Q: What does r²SCAN+rVV10 give for a surface W atom (bonded to H and 10 W; level with the adsorbate-free surface's top heavy atom; one of 4 alike) beside reacted H2S (split into S (on W) and 2 × H (on W)) on adsorbate-free W(110) (at a coverage of 0.88/nm²) (remark: other products may be lower)?
A: The bond length W-H is 1.91 Å, the shortest bond length W-W is 2.68 Å and the longest bond length W-W is 3.17 Å.